First-principles data

Formula	Symmetry	Functional	Remark	Excess enthalpy over a mechanical mixture of P42/mnm SiO2 and P42/mnm WO2 [meV atom⁻¹]
W3SiO8	Immm	DFT-r2SCAN	doubtful: the cell and its end members may not have kept one structure	65.16
WSiO4	I4_1md	SOGGA	doubtful: the cell and its end members may not have kept one structure	199.2